HSE predicts that interstitial H near the interface of amorphous Al2O3 on amorphous InGa3Zn2O8 (0.6 Å into the amorphous InGa3Zn2O8 from interface 1, bonded to 1 O at charge +1, bonded to 1 Ga + 1 Zn at charge -1) (remark: one site in one model; the H stays a proton, with its electrons on the stack's own atoms) has a net spin moment of the cell at charge 0 of 1 μB, a distance from the H atom to its nearest bonded neighbor, O, in the 0 charge state of 0.966 Å, an IAO-based partial atomic charge on H at total charge 0 of 0.37 e and a maximum on-site spin moment from Hirshfeld partitioning, on Ga, charge state 0 of 0.40 μB.
HSE gives N on S's site beside N on S's site in the same plane in free-standing monolayer 2H-MoS2 (remark: such sites, shapes and spins missed their lab check) a M$_{tot}$ (spin only, q = +1) of 1 μB, a M$_{tot}$ (spin only, q = 0) of 0.0 μB, a M$_{tot}$ (spin only, q = -1) of 1 μB and a M$_{tot}$ (spin only, q = -2) of 0.0 μB.
HSE gives hydrogen interstitial near the interface of nitrided SiO$_2$ on polar 4H-SiC surfaces (1.0 Å into the 4H-SiC from interface 1, the Si face, (0001), of 4H-SiC against nitrided SiO2, bonded to 1 C + 1 Si at charge +1, bonded to 2 Si at charge -1) (remark: one site in one model) a net spin moment of the cell at charge +1 of 0.00 μB, a distance from the H atom to its nearest bonded neighbor, C, in the +1 charge state of 1.108 Å and an IAO-based partial atomic charge on H at total charge +1 of 0.10 e.
HSE predicts that an O vacancy near the interface of SiO2 on Si(001) under 1.5% biaxial tension (at a depth of 2.7 Å in amorphous SiO$_2$ from interface 1, 2-fold coordinated by Si) (remark: one site in one model) has a net spin moment of the cell at charge +2 of 0.00 μB and a closest Si–Si distance across the vacancy at charge +2 of 5.11 Å.